{"formula": "BiMn₂O₁₂Sr₃Ti₂", "sg": "C2/m", "xc": "r2SCAN+U", "mean Mn spin magnetic moment including the spin polarization it induces [μ_B]": 3.5}
{"formula": "Eu2O(OH)2", "sg": "P-3m1", "xc": "r2SCAN+U", "mean Eu spin magnetic moment including the spin polarization it induces [μ_B]": 6.99}
{"formula": "RbReCl6", "sg": "C2/c", "xc": "DFT (r2SCAN)", "mean Re spin magnetic moment including the spin polarization it induces [μ_B]": 1.98}
{"formula": "H₂Mn₂O₅S", "sg": "Pnma", "xc": "r2SCAN+U", "mean Mn spin magnetic moment including the spin polarization it induces [μ_B]": 5}
{"formula": "CsF₄Ti", "sg": "P4/nmm", "xc": "r2SCAN+U", "mean Ti spin magnetic moment including the spin polarization it induces [μ_B]": 1}
{"formula": "chromium antimony triselenide", "sg": "Pnma", "xc": "r2SCAN+rVV10", "mean Cr spin magnetic moment including the spin polarization it induces [μ_B]": 3}
{"formula": "Er₅O₁₂V₂", "sg": "P1̄", "xc": "r2SCAN+U", "mean V spin magnetic moment including the spin polarization it induces [μ_B]": 0.50}
{"formula": "CoF₆NaRb₂", "sg": "Immm", "xc": "r2SCAN+U", "mean Co spin magnetic moment including the spin polarization it induces [μ_B]": 4}